Calculated properties

With ωB97M-V//ωB97X-D3(BJ), we obtain for the dissociation of SiHFClBr⁻ into SiFClBr and H⁻ in the gas phase (remark: not checked against measurements) a 0 K dissociation energy of 3.67 eV.